Mg₂VF₆ (P4₂/mnm, No. 136), absolute temperature 300 K
functional: r2SCAN+U
median mean free path Λ of thermal energy carriers: 27 nm
median speed of heat-carrying phonons: 3.5 km/s
median lifetime of heat-carrying phonons: 7.1 ps

BaIn(BF₄)F₂ (P1, No. 1)
functional: r²SCAN
ω_LO,max: 1158 cm^-1

K₃(HF)₂(HSO₄)(SO₄) (C2, No. 5)
functional: r²SCAN
frequency of the strongest IR mode: 2351 cm^-1
intensity of the strongest IR band: 2453 km/mol
total infrared intensity: 17644 km/mol
ω_LO,max: 2913 cm^-1

SrCaGe₂N₄ (I4̄, No. 82)
functional: r²SCAN
powder SHG coefficient: 8.14 pm/V
d_max for E(2ω) ∥ E(ω): 11.1 pm/V
Miller's rule coefficient Δ: 0.106 pm/V